Calculated properties

* TiIrPdGa in I-4m2, no. 119: r²SCAN B0 214 GPa
* Cu13Si2 in P-1, no. 2: r²SCAN formation enthalpy 0.0 eV atom⁻¹